DFT results

Na2FeAlO4 [Pc, No. 7]
functional: PBE
theoretical density: 2.98 g/cm3
energy above the convex hull of competing phases: 61 meV per atom
E_coh: 4.86 eV atom⁻¹